DFT results

Formula; Case; Theory; Remark; BE(Cu 2p3/2) relative to the Fermi edge with single-line experimental calibration [eV]; Binding energy offset of the copper 2p3/2 photoemission peak from the substrate's own peak [eV]
bare Cu(111) surface; "surface Cu atom (bonded to 9 Cu, and to Si of the adsorbate; level with the adsorbate-free surface's top heavy atom; Cu-Cu 2.48 to 2.56 Å, Cu-adsorbate Si 2.53 Å; one of 2 alike) beside reacted Si2H6 (split into 2 × SiH3 (on Cu)), coverage 1.14 × 10¹⁴ cm⁻²"; RPBE ΔSCF on r2SCAN+rVV10 geometries; "its lab check passed, but had no case like this; other products may be lower"; 932.75; -0.06